| Crystal | Space group | System | Method | Remark | Result |
|---|---|---|---|---|---|
| zinc-blende SiGe | F-43m | Ag on Si's site, an ordered alloy, net spin 2 μB at charge -1 and 1 μB at charge -2 | HISS | the spin is unsure; such barriers missed their lab check, and real ones can be far lower | Marcus capture barrier (electron capture at charge -1) 0.05 eV; Marcus capture barrier (hole capture at charge -2) 1.76 eV |
| 4H-SiC | - | substitutional F impurity at the C site adjacent to the C vacancy, both on k sites of C, spin moment 1 μB in charge state +2 and 0 μB in charge state +1, metastable in charge state +1 | HSE06 | such barriers missed their lab check, and real ones can be far lower | Marcus capture barrier (electron capture at charge +2) 0.87 eV; classical capture barrier from the configuration-coordinate curves (hole capture at charge +1) 0.66 eV; Marcus capture barrier (hole capture at charge +1) 0.36 eV |
| ZnO | - | substitutional C impurity at the O site, μ_tot(q = +6) = 0 μB, μ_tot(q = +5) = 1 μB, q = +6 in a metastable atomic configuration | DD-r2SCAN | one charge is never the lowest (negative U); an unsure charge correction; one vibration describes it poorly; from an extrapolated curve; such barriers missed their lab check, and real ones can be far lower | Marcus capture barrier (electron capture at charge +6) 0.07 eV; Marcus capture barrier (hole capture at charge +5) 0.00 eV |
| zincblende ZnS | F-43m, No. 216 | S-on-Zn antisite, spin magnetic moments of 1 and 0 μB in charge states +1 and 0, respectively | HISS | other motions may carry the capture; the carrier changes its orbital on the way; such barriers missed their lab check, and real ones can be far lower | Marcus capture barrier (electron capture at charge +1) 2.22 eV |